Computed values

formula, space group, system, functional, remark, result
SiO2, "P1, No. 1", "cadmium dopant on a silicon site (site 2 of 4), 1 in 8", DFT-PBEsol, -, net spin moment of the cell 2 μB; largest spin moment on one atom 0.461 μB
Ag2GeTe3, Imm2, "(100) surface, 8.9 Å film", r²SCAN+SOC, doubtful: it includes the strain energy of another functional's geometry, surface energy 0.22 J/m²
Co8Sn, "I4/mmm, No. 139", -, DFT-PBEsol, -, bulk modulus 205 GPa
Pb5SnSe4S2, "P2/m, No. 10", -, hybrid DFT (HSE06), -, density 7.563 g/cm³; mean distance to the nearest neighbour 3.016 Å; lattice constant a 7.444 Å; lattice constant b 4.298 Å; lattice constant c 10.53 Å; β of the conventional cell 90.04 °